First-principles data

| Formula | Space group | Theory | ΔE_f [eV atom⁻¹] |
|---|---|---|---|
| Ti2MnIr2CoAl2 | P-4m2 | MACE-MPA-0 (machine-learned potential) | -0.76 |
| ScB₃N₄ | Amm2, No. 38 | PBEsol | -0.88 |